Compound & Space group & Functional & Bulk modulus [GPa] \\
\hline
Co$_2$B & I4/mmm, #139 & MACE-MPA-0 (machine-learned potential) & 213 \\
Ti$_2$Ta & P6/mmm, #191 & PBEsol & 149 \\